* Ti2WZn (space group Fm-3m, #225): DFT-r2SCAN reflectance trough wavelength 460 nm, reflectance at the dip minimum 52 %
* MgIr2Zn3Ge2 (space group P3m1, #156): DFT-r2SCAN reflectance trough wavelength 500 nm, reflectance at the dip minimum 45 %
* Mg2NiCu (space group P4/mmm, #123): DFT-r2SCAN reflectance trough wavelength 620 nm, reflectance at the dip minimum 60 %
* Sr2Pd3AuAs4 (space group P-4m2): DFT-r2SCAN reflectance trough wavelength 400 nm, reflectance at the dip minimum 27 %
* SrLaNi2Ge4 (space group Amm2): DFT-r2SCAN reflectance trough wavelength 460 nm, reflectance at the dip minimum 40 %
* La3NiIn5 (space group P-62m): DFT-r2SCAN reflectance trough wavelength 540 nm, reflectance at the dip minimum 52 %
* MgTi5N6 (space group C2/m, #12): DFT-r2SCAN reflectance trough wavelength 470 nm, reflectance at the dip minimum 15 %
* Y2ScAu (space group Imm2, #44): DFT-r2SCAN reflectance trough wavelength 600 nm, reflectance at the dip minimum 46 %